Simulation summary

At the DD-PBE0 on HSE06 geometries level, $\mathrm{Cr_{i}}$-$\mathrm{C_{Si}}$ in Si (charge 0, spin 2, about Cs symmetry, nucleus: Si with 1 C at 1.91 Å and 3 Si at 2.37 to 2.42 Å, 3.8 Å from the atom with the most spin) shows a spin-up minus spin-down electron count in the atom's Voronoi cell of 0.023 electrons.